{"compound": "tetragonal SrV2F12", "space_group": "P-4m2, No. 115", "method": "r²SCAN+rVV10", "average net Bader charge per Sr atom [e]": 1.77, "average net Bader charge per V atom [e]": 2.61, "average net Bader charge per F atom [e]": -0.58}
{"compound": "orthorhombic CuAs4S3Cl", "space_group": "Pbcm, No. 57", "method": "r²SCAN+rVV10", "average net Bader charge per Cu atom [e]": 0.62, "average net Bader charge per As atom [e]": 0.46, "average net Bader charge per S atom [e]": -0.60, "average net Bader charge per Cl atom [e]": -0.66}